Simulation summary

| crystal | space group | functional | result |
|---|---|---|---|
| InAsO4 | Pnma | hybrid DFT (HSE06) | theoretical band gap 4.01 eV |
| Ga4AlSb5 | R3m | r2SCAN+rVV10 | bulk over shear modulus 1.64; longitudinal sound speed 4.38 km/s; transverse sound speed 2.54 km/s; mean sound speed 2.82 km/s; Debye temperature 274 K; minimum lattice thermal conductivity 0.56 W/(m K) |
| Na3MnTi2Te6 | C2/m | r2SCAN+rVV10 | other spins edge below the valence band top 0.23 eV; other spins edge above the conduction band bottom 0.38 eV |
| KCoIrCl6 | C2 | r2SCAN+U+rVV10 | volume 25.5 Å³/atom |
| BaSrBiSbO6 | P-1 | DFT (r2SCAN) | hole mass (at 5° from [110]) 0.43 m_e; hole mass (at 21° from [1−10]) 2.1 m_e; hole mass (at 20° from [10−1]) 2.3 m_e |
| CeYTh2Se4 | P2/m | r2SCAN+rVV10 | energy of formation -1.90 eV/atom |
| Ho3Ni6Ga2 | Im-3m | DFT (r2SCAN) | volume 15.4 Å³/atom |
| ZrCuSi | Pnma | DFT (r2SCAN) | volume 15.4 Å³/atom |